1. CrMnCuO4(110) [Imma, No. 74], terminated by half a layer of Cu over 2 O, from the bulk band edges: r2SCAN ionization potential 4.6 eV
2. Zr2MgO5(100) [Cmcm, No. 63], terminated by Zr2MgO5 over Zr2MgO5, from the bulk band edges: HSE06 ionization potential 7.2 eV
3. LiZr2As3O12(01-12) [R-3c, No. 167], terminated by half a layer of Li over O, from the bulk band edges: r2SCAN ionization potential 8.4 eV
4. C14H20CoCuN4O12(100) [P-1, No. 2], terminated by O over H and HO, from the bulk band edges: HSE06 ionization potential 6.1 eV
5. CuOHF(11-1) [P21/c, No. 14], terminated by F over Cu, from the bulk band edges: r2SCAN+rVV10 ionization potential 6.7 eV
6. Fe2TeO6 [P42/mnm], (100) surface, ending in 3 O over Fe2Te, from the bulk band edges: r2SCAN+U ionization potential 8.3 eV
7. Zn2MgN2(01-11) [P-3m1, No. 164], terminated by N over MgZn2, from the bulk band edges: HSE06 ionization potential 3.3 eV
8. YbCs2Cl4(001) [I4/mmm, No. 139], terminated by Cl over Cs, from the bulk band edges: HSE06 (remark: The ionisation energy lies outside the usual range, so it may be wrong) ionization potential 3.5 eV
9. Pd3Nb2S8(010) [Pbam, No. 55], terminated by S over Pd and S, from the bulk band edges: r2SCAN ionization potential 5.9 eV
10. BeO [P42/mnm], (110) surface, ending in half a plane of Be2O2 over Be, from the bulk band edges: r2SCAN ionization potential 7.5 eV
11. MgCu2SiSe4(001) [I-42m, No. 121], terminated by half a layer of Cu over 2 Se, from the bulk band edges: HSE06 ionization potential 5.4 eV
12. KDy(SO4)2·H2O [P21/c], (010) surface, ending in OH over OH and O, from the bulk band edges: r2SCAN (remark: 4f levels left out) ionization potential 8.0 eV
13. LiGaCl4 [P21/c], (001) surface, ending in 2 Cl over Li, from the bulk band edges: HSE06 ionization potential 8.8 eV
14. CrPdSbO6(100) [P42nm, No. 102], terminated by 3 O over PdCrSb, from the bulk band edges: HSE06 ionization potential 8.3 eV
15. MnZnSiO4(110) [Cmcm, No. 63], terminated by half a layer of Mn over 3 O, from the bulk band edges: HSE06 ionization potential 5.1 eV
16. TbO(OH) [P21/m], (001) surface, ending in O over H, from the bulk band edges: HSE06 (remark: 4f levels left out) ionization potential 5.6 eV
17. FeAg3F8(110) [P1, No. 1], terminated by Ag over F, from the bulk band edges: HSE06 ionization potential 7.8 eV
18. Ta2K3S11(11-1) [C2/c, No. 15], terminated by KS over KS and S, from the bulk band edges: r2SCAN+rVV10 ionization potential 4.8 eV
19. PaCl5(001) [C2/c, No. 15], terminated by Cl over Cl and PaCl, from the bulk band edges: HSE06 ionization potential 9.3 eV
20. SrMgP3O2N5 [P21/c], (001) surface, ending in P over 2 N, from the bulk band edges: HSE06 ionization potential 6.3 eV
21. MoCaO4(110) [I41/amd, No. 141], terminated by 2 O over CaMo, from the bulk band edges: HSE06 ionization potential 9.0 eV
22. GaScO3(11-20) [P63cm, No. 185], terminated by Ga3O5 over O, from the bulk band edges: HSE06 ionization potential 7.4 eV
23. PdSi3P4(101) [I-42m, No. 121], terminated by half a layer of Pd over P, from the bulk band edges: r2SCAN ionization potential 5.7 eV
24. LaNb7O19 [P321], (10-10) surface, ending in 2 O over O and 3 O, from the bulk band edges: r2SCAN ionization potential 6.7 eV